DFT results

La3Bi2S in P-3m1, (11-20) surface, 8.9 Å film by hybrid DFT (HSE06) -> calculated band gap 0.00 eV